Computed values

Within PBEsol on HSE06 geometries, substitutional Ag in diamond cubic silicon in Fd-3m (charge -1, spin 1, about C3v symmetry, nucleus: Si with 3 Si at 2.32 to 2.35 Å and 1 Ag at 2.46 Å, 2.46 Å from the atom with the most spin, mean of 3 alike) (remark: the ground state is unsure; the isotropic part lacks core polarization) is found to have a ²⁹Si Fermi contact term of -58.3 MHz and an anisotropic HF interaction constant b for ²⁹Si (defined by A∥ = a + 2b) of -13.6 MHz. Within r2SCAN+rVV10, the reaction Mo(C6H6)2 → C12H11Mo* + H* (by C-H scission) on bare C54-TiSi2(001) slab (1.57 nm² supercell) (remark: not checked against measurements; a structure isn't fully relaxed; the slab has a lower form) is found to have an energy change of reaction from isolated reactants to adsorbed products of -2.80 eV.